Calculated properties

When the Si-terminated (021) surface of C49-TiSi<sub>2</sub> containing one In-on-Ti point defect at a depth of 1.0 Å (a < c < b, In relaxes away from the substitutional site) is calculated with rev-vdW-DF2 (remark: the real surface would probably be partly covered by its own adatoms), the height of In relative to the top atomic plane of the clean surface is 0.63 Å, the shift of In from its lattice site is 1.70 Å, the distance from the indium atom to its nearest silicon neighbor is 2.65 Å, the Bader charge on In is 0.42 e and the maximum host-atom displacement Δr<sub>max</sub> is 0.23 Å. We ran HSE06 on r2SCAN geometries on an O atom (bonded to 3 In and 1 Ga; 3.20 Å from the defect) at an O vacancy with one H 4.4 Å away (charge +1; as H on metal; the missing O was bonded to 1 In and 2 Ga; the metals nearest to the vacant site are Ga at 2.1 Å, Ga at 2.5 Å, In at 2.7 Å, In at 3.1 Å and Ga at 3.2 Å) in indium gallium oxide (amorphous, 2 In per 1 Ga) (remark: such values missed their lab check; a learned potential made the glass) and found that its ¹⁷O quadrupolar coupling constant C_Q is -3.05 MHz. We ran HSE06 band edges on the r2SCAN+rVV10 line-up on a shorted Hf<sub>0.5</sub>Zr<sub>0.5</sub>O<sub>2</sub>-based FeCAP (Pca21 phase, (111) orientation) with Ir(111) electrodes (6 cation planes thick, ordered alloy, fcc Ir strained to fit the film, abrupt single-domain model, polarization counted from cubic fluorite, with 1/2 H added for each outermost cation at its top interface, polarized toward the top interface) (remark: this method missed its lab check) and found that its Φ<sub>n</sub> (P pointing away from the interface) is 2.53 eV, its Φ<sub>n</sub> (P pointing toward the interface) is 2.44 eV, its hole Schottky barrier height with polarization pointing away from the interface is 3.23 eV and its p-type SBH (polarization into the interface) is 3.32 eV. When interstitial H near the interface of nitrided SiO2 on Si(110) (site in a-SiO<sub>2</sub> at 0.5 Å from interface no. 1, bound to 1 N in the +1 state and to 1 Si in the -1 state) is calculated with hybrid DFT (HSE06) (remark: one site in one model; a metastable level; the H stays a proton, with its electrons on the stack's own atoms; this method missed its lab check), the E(0/-1) − E<sub>V</sub>, with E<sub>V</sub> of Si is 1.01 eV, the (0/-1) charge transition level below the CBM of Si is 0.12 eV, the 0/-1 trap level above the valence band edge of amorphous SiO<sub>2</sub> is 4.50 eV and the E<sub>CBM</sub>(a-SiO<sub>2</sub>) − ε(0/-1) is 2.98 eV. We ran HISS on an O vacancy with 2 N in place of 2 O beside it near the interface of orthorhombic Hf0.5Zr0.5O2(100) on amorphous SiO2 (0.3 Å into the orthorhombic Hf0.5Zr0.5O2 from interface 1) (remark: one site in one model; a metastable level in HSE06; the defect moves or rebonds away from this site; a nearby site is lower; a lower state of another sort isn't counted; includes a wider rearrangement of the stack; the same calculation in HSE06 missed its lab check) and found that its thermodynamic transition level (+5/+4) with respect to the valence band maximum of orthorhombic Hf<sub>0.5</sub>Zr<sub>0.5</sub>O<sub>2</sub> is 3.06 eV. We ran HSE06-D3(BJ)//r2SCAN+rVV10 on the etch step *Ta + *OH + HF(g) → *Ta-F + H2O(g) (HF turning OH into H2O) on amorphous Ta2O5 with 4.7 OH per nm² (at a site with one Ta that starts bonded to O at 1.90, O at 1.90, O at 1.90, O at 2.04, O at 2.09 and O at 2.10 Å, 1.27 nm² cell) (remark: one patch of a glass that a learned potential made; the surface is metastable, as it has a lower form) and found that its computed initial thin-slab band gap including surface states is 4.80 eV, its energy of the highest occupied state of the initial slab, referenced to vacuum is -7.42 eV, its energy of the lowest unoccupied state of the initial slab, referenced to vacuum is -2.62 eV, its computed thin-slab band gap including surface states after the reaction step and removal of any gaseous product is 4.76 eV, its E<sub>HOMO</sub> of the reacted slab (E<sub>vac</sub> = 0, any gas product removed) is -7.75 eV and its E<sub>LUMO</sub> − E<sub>vac</sub> of the slab (after the step, any gaseous product desorbed) is -2.99 eV. We ran LDA on r2SCAN+rVV10 geometries on an M-phase (P21/c) HfO<sub>2</sub> (-111) film with 6 layers of metal ions and vacuum on both sides (with 2 H2O taken up on each face, doped with 1 Ti for Hf per 44 Å² cell, dopants in the second cation layer) (remark: the same calculation in r2SCAN+rVV10 missed its lab check) and found that its Ti seg. energy vs. mid-film position (favorable when negative) is -0.025 eV per Ti. When the reaction AlH(iPr-amd)* → AlH* + iPr-amd* on Co(0001) (iPr-amd: N,N'-diisopropylacetamidinate) is calculated with harmonic transition-state theory on r2SCAN+rVV10//rev-vdW-DF2 (remark: the same calculation in rev-vdW-DF2 missed its lab check on barriers; its magnetic state may differ from rev-vdW-DF2's), the log10 of the forward rate constant in s⁻¹ at 200 °C is 7.1, the log10 of the forward rate constant in s⁻¹ at 300 °C is 8.1 and the log10 of the forward rate constant in s⁻¹ at 400 °C is 8.8. When adsorbed atomic Si on the (111) surface of Cu [Fm-3m] (unreconstructed, with the B step (close-packed, with a triangular microfacet), on the vicinal (332) surface with terraces 11.7 Å wide, one Si per 7.6 Å of step, with Si at the step, bonded to 1 Cu of the step's foot, 2 Cu of the step's edge and 2 Cu of the terrace) is calculated with r2SCAN+rVV10 on rescaled PBEsol geometries (remark: not checked against measurements), the energy relative to the most stable terrace site is -0.90 eV. When the aqueous-phase complexation reaction TaO(OH)<sub>3</sub>(H<sub>2</sub>O)<sub>2</sub> + C<sub>7</sub>H<sub>6</sub>O<sub>3</sub> ⇌ Ta(C<sub>7</sub>H<sub>4</sub>O<sub>3</sub>)(OH)<sub>3</sub>(H<sub>2</sub>O) + 2 H<sub>2</sub>O (ligand, in any protonation state: salicylate) is calculated with PBE0-D3(BJ)/SMD//B3LYP-D4 with 12 explicit outer waters (remark: not checked against measurements, and ωB97M-V/SMD's mean absolute error on binding constants is 2.5 log units), the decimal logarithm of the equilibrium constant K at 25 °C is 7.9. When a Zr atom (in a molecule with no bond to the surface; bonded to 3 N and 5 C) of intact adsorbed ZrCp(NMe2)3 on (101) surface of α-cristobalite SiO<sub>2</sub> bearing 2.4 trimethylsiloxy and 2.4 OH groups per square nanometer (coverage 0.61 × 10¹⁴ cm⁻²) is calculated with r2SCAN+rVV10 (remark: one of several forms of this termination), the smallest bonded Zr–N distance is 2.07 Å, the d<sub>max</sub>(Zr–N) is 2.09 Å, the smallest bonded Zr–C distance is 2.51 Å, the d<sub>max</sub>(Zr–C) is 2.61 Å and the height z (z = 0 at the top heavy atom of the adsorbate-free surface) is 2.1 Å. We ran CCSD(T)//ωB97X-D3(BJ) on the gas-phase dissociative electron attachment e⁻ + CoH(chd) → Co(chd) + H⁻ (chd: 1,3-cyclohexadiene) (remark: not checked against measurements; spin-contaminated; a ground state's spin is unsure) and found that its thermodynamic threshold (T = 0 K) is 2.42 eV. When aluminum-site chromium (Cr<sub>Al</sub>) in AlGa<sub>3</sub>P<sub>4</sub> [P-43m, no. 215] (atomically ordered alloy) is calculated with DFT (r2SCAN), the Q<sub>Bader</sub>(Cr), q = +1 is 1.13 e, the Q<sub>Bader</sub>(Cr), q = 0 is 1.12 e, the Q<sub>Bader</sub>(Cr), q = -1 is 1.02 e and the Q<sub>Bader</sub>(Cr), q = -2 is 0.85 e. When a single Ag atom adsorbed on Al(111) at a biaxial strain of −3% is calculated with r2SCAN+rVV10 (remark: this method missed its lab check on metal adatoms), the adatom binding energy relative to the free atom (negative = bound) is -2.208 eV. We ran r2SCAN+rVV10 on a C atom (in C6H18N3Sn; bonded to 3 H and N; one of 6 alike) of the adsorbed product of the step Sn(NMe2)4 → Sn(NMe2)3* + NMe2* on bare TiN (100) substrate (coverage 0.86 × 10¹⁴ cm⁻²) (remark: the product may have lower forms) and found that its smallest bonded C–H distance is 1.09 Å, its d<sub>max</sub>(C–H) is 1.11 Å, its C–N bond length is 1.47 Å and its height z (z = 0 at the top heavy atom of the adsorbate-free surface) is 2.7 Å. We ran DFT (r2SCAN) on a free-standing (110) slab, 1.12 nm thick, of tungsten (W) [Im-3m, no. 229] (slab of 5 atomic layers, ordered N adlayer (7 atoms/nm²) on the top surface) and found that its relaxed interlayer distance between layers 1 and 2 from the top is 2.234 Å, its relaxed interlayer distance between layers 2 and 3 from the top is 2.243 Å and its relaxed interlayer distance between layers 3 and 4 from the top is 2.250 Å. When the abstraction reaction RuH<sub>2</sub>(PF<sub>3</sub>)<sub>4</sub> + H → RuH(PF<sub>3</sub>)<sub>4</sub> + H<sub>2</sub> in the gas phase is calculated with transition-state theory with Eckart tunneling on PBE0-D3(BJ)//ωB97X-D3(BJ) (remark: not checked against measurements), the common logarithm of the high-pressure limiting rate coefficient in cm³ molecule⁻¹ s⁻¹ at 100 °C is -10.1, the common logarithm of the high-pressure limiting rate coefficient in cm³ molecule⁻¹ s⁻¹ at 200 °C is -10.1, the common logarithm of the high-pressure limiting rate coefficient in cm³ molecule⁻¹ s⁻¹ at 300 °C is -10.1 and the common logarithm of the high-pressure limiting rate coefficient in cm³ molecule⁻¹ s⁻¹ at 400 °C is -10.1. We ran DFT (r2SCAN) on interstitial zinc (Zn<sub>i</sub>) diffusion in N<sub>5</sub>Ta<sub>4</sub> [I4/m, no. 87] and found that its net atomic charge of Zn from Bader analysis, lowest-energy state is 1.20 e, its μ(Zn) in the lowest-energy state is 0 μB, its relaxation volume in the lowest-energy state is 5.4 Å3 and its nearest zinc-nitrogen separation in the lowest-energy state is 2.14 Å. We ran rev-vdW-DF2 on a SiH<sub>2</sub>I<sub>2</sub> adsorbate on Si-terminated NiSi<sub>2</sub>(111) bearing 7.8 Cl atoms nm⁻² (surface cell area 1.15 nm²) and found that its I-Si bond length of the adsorbed species is 2.45 Å and its Si-H bond length of the adsorbed species is 1.49 Å. When the reaction Ru(tmm)(CO)3* → Ru(CO)3* + tmm* on Al/Ru-terminated RuAl(110) (tmm: trimethylenemethane) is calculated with optB88-vdW//rev-vdW-DF2 (remark: the same calculation in rev-vdW-DF2 missed its lab check; a pose with a barely broken bond is lower; DFT didn't follow the whole path), the forward barrier E<sub>a</sub>,fwd, referenced to the adsorbed reactant is 0.28 eV. When the intermediate in the aqueous oxidation of the Si-Si bond of Si(OH)3-SiH2PH2 (a cluster model of phosphorus-doped silicon) by HO2⁻ (3 further explicit waters, etchant at 1 mol/L, multistep oxidation; at this point: adduct) is calculated with ωB97M-V/SMD//B3LYP-D4, the Wiberg bond index (WBI) for the Si-Si bond to the departing group is 0.80, the q<sub>IAO</sub>(central Si) is 1.52 e and the partial charge on the leaving silicon from intrinsic atomic orbital analysis is 0.26 e. We ran r2SCAN+rVV10 on WCl5 adsorbed on GaN(0001), with NH2 on three in four of the top Ga atoms and NH3 on the rest (coverage 0.95 per nm², intact) (remark: not checked against measurements; the slab has an unscreened polarization field; a bond of the surface opens) and found that its adsorption energy E<sub>ads</sub> (negative = exothermic) is -1.00 eV. We ran HSE06 ΔSCF on an added Al atom (bonded to 1 O at 1.69 Å and 2 Ge at 2.36 to 2.38 Å; 0.7 Å into the Si0.75Ge0.25 from the Si0.75Ge0.25/SiO2 interface at the channel's lower face) at a Si dangling bond (backed by two Ge and one O) with Al in place of the Si (charge 0; 0.7 Å into the Si0.75Ge0.25 from the Si0.75Ge0.25/SiO2 interface at the channel's lower face) in a stack of HfO<sub>2</sub>/SiO<sub>2</sub> on Si<sub>0.75</sub>Ge<sub>0.25</sub>(001) pseudomorphically strained to Si (remark: atoms' shifts narrowly missed their lab check; one small model of the interface; the alloy is an ordered stand-in) and found that its Al 2p BE referenced to the Si<sub>0.75</sub>Ge<sub>0.25</sub> VBM (calibrated to a single experimental peak) is 73.39 eV. When N-on-O substitution close to the Al<sub>2</sub>SiO<sub>5</sub>/GaN(0001) heterointerface (a-Al<sub>2</sub>SiO<sub>5</sub> on Ga-face GaN(0001), interface 1, 0.8 Å into the a-Al<sub>2</sub>SiO<sub>5</sub>, 2 Al + 1 Ga neighbours) is calculated with hybrid DFT (HSE06) (remark: one site in one model; one charge is only metastable; the glass itself may hold the carrier; not converged with the cell's size; this method missed its lab check; includes rebonding), the defect transition level above the valence band of GaN for charge +3 → +2, without lattice relaxation after the transition is 1.70 eV, the structural relaxation energy after vertical charging, q = +3 to q = +2 is 1.92 eV and the ΔQ (+3/+2) is 3.8 amu^½ Å. We ran HSE06 ΔSCF on r2SCAN geometries on an O atom (of a hydroxyl; neighbours Zn at 2.01 Å (which has 4 O), Zn at 2.02 Å (4 O), Zn at 2.03 Å (3 O); H at 0.987 Å; 0.99 Å from the defect) at interstitial H (charge -1; as a hydroxyl; nearest metals Zn at 2.4 Å, Zn at 2.4 Å, Zn at 2.5 Å, Zn at 2.8 Å and In at 2.9 Å) in a-InGaZnO (In:Ga:Zn = 1:1:2) (remark: a learned potential made the glass; it may ionize in a larger cell; metals trap two of the electrons, and in HSE06 such forms are almost never as stable as charge +1; includes a lasting rearrangement of the glass; without the cell's charged background, about 0.2 eV higher per unit of positive charge) and found that its ΔBE(O 1s) relative to the O mean in the defect-free film is 1.55 eV. When the reaction Ni(tmeda)Cl2* → Ni(tmeda)Cl* + Cl* on Ni/Si-terminated NiSi(111) precovered with 2.6 H per nm² (1.54 nm² cell, tmeda: tetramethylethylenediamine) is calculated with r2SCAN+rVV10//rev-vdW-DF2 (remark: the same calculation in rev-vdW-DF2 missed its lab check on clean surfaces' barriers; an adsorbed state may be short-lived; may be bound too weakly, as this method favours another spin), the forward barrier E<sub>a</sub>,fwd, referenced to the adsorbed reactant is 0.21 eV. We ran r2SCAN+rVV10 on the F<sub>2</sub> + clean bixbyite In<sub>2</sub>O<sub>3</sub>(111) system (0.56 intact molecules per nm²) (remark: at best metastable, as a reacted form is lower in r2SCAN+rVV10) and found that its net atoms-in-molecules (Bader) charge on the adsorbate is -0.31 e and its adsorption-induced vacuum level shift is 0.36 eV. We ran hybrid DFT (HSE06) on silicon-site gold (Au<sub>Si</sub>) in 3C-silicon carbide (3C polytype, charge -1, spin 1, about C3v symmetry, nucleus: Si with 4 C at 1.85 to 1.90 Å, 3.09 Å from the atom with the most spin, mean of 6 alike) (remark: the ground state is unsure; the isotropic part lacks core polarization) and found that its weakest principal silicon-29 hyperfine coupling is 5.30 MHz, its ²⁹Si principal hyperfine coupling constant (intermediate in magnitude) is 6.08 MHz and its largest-magnitude principal value of the ²⁹Si hyperfine tensor is 6.35 MHz. When zirconium-site arsenic (As<sub>Zr</sub>) in monoclinic zirconium oxide [P2<sub>1</sub>/c, no. 14] (total spin moment of 0 μB in the +1 charge state and 1 μB in the 0 charge state) is calculated with HISS (remark: one charge is never the lowest (negative U); one vibration describes it poorly; the host also self-traps holes; such values missed their lab check), the PL band width W(0 K) for hole capture by the 0 state is 0.47 eV. When the 12 non-hydroxyl O atoms (those within 4 Å of the defect) at interstitial H (charge -1; as a hydroxyl; nearest metals Ga at 2.5 Å, Zn at 2.6 Å, Zn at 2.8 Å, Zn at 2.8 Å and Ga at 3.1 Å) in amorphous Ga-Zn oxide (Ga:Zn = 1:1) is calculated with DFT (r2SCAN) (remark: not checked against measurements; a learned potential made the glass; metals trap two of the electrons; includes a lasting rearrangement of the glass; without the cell's charged background, about 0.2 eV higher per unit of positive charge), the site-averaged initial-state O 1s CLBE shift relative to the same sites without the defect is -0.10 eV. When Ru(Me-amd)2(CO)2 adsorbed on Ru(10-15) precovered with 5.9 O per nm² (1.69 nm² cell, Me-amd: N,N'-dimethylacetamidinate) is calculated with rev-vdW-DF2 (remark: the layer rearranges into a higher form than its reference, and a lower one may exist; the search may have missed a lower arrangement of the layer), the largest Ru-C bond length inside the adsorbate is 1.99 Å and the largest C-O bond length inside the adsorbate is 1.21 Å. When an N vacancy near the interface of Si3N4 on the polar faces of Al0.25Ga0.75N (0.8 Å into the Al0.25Ga0.75N from interface 2, the N face, (000-1), of Al0.25Ga0.75N against Si3N4, total charge +1, reaction: the N vacancy + H2 → 2 H on its cations) is calculated with HISS (remark: one path at one site in one model; the start was held apart, and is no minimum; the H2 is bound to the site; the path dips below its end; not checked against measurements), the reaction energy is -1.48 eV.